{"compound": "Sc4SiSb", "space_group": "P21/m, No. 11", "method": "r2SCAN meta-GGA", "largest sphere-integrated spin magnetic moment [Bohr magnetons]": 0.39}
{"compound": "Mg2TaNb3N6", "space_group": "C2/m", "method": "r2SCAN meta-GGA", "interband ε2 at 3 eV": 5.7, "interband ε2 at 5 eV": 4.5}
{"compound": "PdCaSi2", "space_group": "Immm, No. 71", "method": "r2SCAN meta-GGA", "reflectance at a wavelength of 450 nm [%]": 47, "reflectance at a wavelength of 550 nm [%]": 50, "reflectance at a wavelength of 633 nm [%]": 50, "reflectance at a wavelength of 650 nm [%]": 50}
{"compound": "Fe2OF3", "space_group": "Cm, No. 8", "method": "r2SCAN+U", "magnetization M [Bohr magnetons per atom]": 0.00}
{"compound": "CaCo3C4O12", "space_group": "P1, No. 1", "method": "r2SCAN+U", "formation energy from the elements [eV per atom]": -1.75}
{"compound": "MnTa2S5", "space_group": "Cmcm", "method": "r2SCAN+rVV10", "largest sphere-integrated spin magnetic moment [Bohr magnetons]": 2.95}
{"compound": "ScNbSnC", "space_group": "P63mc", "method": "r2SCAN meta-GGA", "Vzz at the Sc nucleus [×10²¹ V/m²]": 1.86, "quadrupole asymmetry parameter for scandium": 0.00, "modulus of the scandium nuclear quadrupole coupling e²Qq/h [MHz]": 9.89, "highest pure quadrupole resonance frequency of scandium [MHz]": 2.12, "Vzz at the Nb nucleus [×10²¹ V/m²]": 1.26, "quadrupole asymmetry parameter for niobium": 0.00}
{"compound": "YPb2SbO6", "space_group": "C2/c, No. 15", "method": "r2SCAN meta-GGA", "occupation n_6s per Pb atom": 1.8, "normalized first moment of the occupied Pb 6s projected density of states about the VBM [eV]": -5.50, "occupation n_6p per Pb atom": 0.9, "normalized first moment of the occupied Pb 6p projected density of states about the VBM [eV]": -2.75, "occupation n_4d per Y atom": 1.2, "normalized first moment of the occupied Y 4d projected density of states about the VBM [eV]": -3.37}